Computed values

crystal; space group; method; energy of formation [eV per atom]; observed
β-Ag2MoO4; -; DFT (r2SCAN); -1.31; formation enthalpy -840.6 kJ/mol (298.15 K)
Heusler HoPd2Sn; -; DFT (r2SCAN); -0.91; -
Pt2SeCl2; I-4m2; DFT (r2SCAN); -0.53; -
hexagonal CsBaSb; P63/mmc, No. 194; DFT (r2SCAN); -0.99; -
monoclinic Ca(OH)Br; C2/m, No. 12; r2SCAN+rVV10; -2.21; -
tetragonal RbCaHF2; P4/mmm, No. 123; r2SCAN+rVV10; -2.68; -
YRh3H; Pm-3m; DFT (r2SCAN); -0.52; -
orthorhombic TaNS; Pmmn, No. 59; DFT (r2SCAN); -1.18; -
Li15Ca5YF28; P4mm; DFT (r2SCAN); -3.58; -
monoclinic TlSbS2; C2/c, No. 15; DFT (PBE); -0.34; -
rhombohedral ordered Zr0.5Ti0.5N; R-3m, No. 166; DFT (r2SCAN); -1.88; -
rhombohedral PbBi2CdO6; R3, No. 146; vdW-DF3-opt2; -1.21; -
cubic GdHf3H8; Pm-3m, No. 221; DFT (r2SCAN); -0.56; -
In3AsSe2S; R3m; r2SCAN+rVV10; -0.58; -
AlB2-type CrB2; P6/mmm, No. 191; DFT (r2SCAN); -0.35; formation enthalpy -130 kJ/mol (298 K)
matlockite-type PbIF; -; hybrid DFT (HSE06); -1.55; -